Simulation summary

MS1 gives C$_5$H$_3$Cl$_2$HgI$_2$Bi (space group #15) (remark: doubtful: it includes the strain energy of another functional's geometry) a formation energy of 0.0 eV per atom.
DFT-r2SCAN predicts that Sc2Sb2Se3Te3 (space group Pm) (remark: doubtful: the cells may differ in a second way, such as a distortion that only some of them made, so their differences needn't come from the stated change) has a mean distance from the Sc site to its 6 nearest neighbours of 2.926 Å.
QSGW predicts that Ca$_3$YNP$_2$ (space group #71) (+1.5% strain applied along the [001] axis) has a calculated band gap of 1.9 eV.
rev-vdW-DF2 gives YbBr$_2$ (ytterbium bromide) (space group #164) (remark: 4f levels left out) a calculated smallest direct gap of 4.381 eV.
PET-MAD-S 1.6 (machine-learned potential) predicts that the Y-Zr-Rh-Zn compound YZr$_2$Rh$_4$Zn (space group #166) has a bulk modulus of 145 GPa.
EAM (force field) predicts that the Au-Cu compound Au$_5$Cu$_3$ (space group #123) (remark: without LO-TO splitting) has a highest zone-center phonon frequency of 189 cm⁻¹.
DFT-r2SCAN predicts that RbAgC$_2$ (rubidium silver carbide) (space group #131) (using the CsAgC$_2$ cell parameters) has a bulk modulus of 20 GPa.
vdW-DF predicts that CsBrCl$_2$ (space group #194) (biaxial ε$_∥$ = +3%, (0001) plane) has a mean electron effective mass of 2.76 electron masses.
DFT-r2SCAN predicts that ScGaBr$_6$ (scandium gallium bromide) (space group #225) has a volume of 35 Å³ per atom.
M08-SO gives ordered Ba$_{0.25}$Sr$_{0.25}$Ca$_{0.5}$Te$_2$ (space group #89) a calculated band gap of 3.0 eV.
DFT-r2SCAN predicts that Na$_5$HF$_4$ (space group #12) has a mean distance from the Na site to its 6 nearest neighbours of 2.305 Å.
RPA@r2SCAN predicts that the Ta-Au compound Ta$_3$Au$_2$ (space group #139) has a formation energy of -0.2 eV per atom.